DFT results

Formula, System, Functional, Remark, "Removal energy (at the easiest site found, with any ligands taken from the surface) [eV]"
"initially bare α-Al2O3(1-102), after adsorbing 12.3 HF per nm²", "removal of one surface atom as H2O(g), 1.22 nm² cell", RPBE//r2SCAN+rVV10, "not checked against measurements; a rebuilt layer, which a real surface needn't reach; an upper bound", 0.43
initially bare NbN(100) with 2.6 N per nm² removed and 3 F put in place of each, "removal of one surface atom as NbF(g), simulation cell with a 0.78 nm² cross-section parallel to the surface", r2SCAN+rVV10, not checked against measurements; an upper bound, 7.68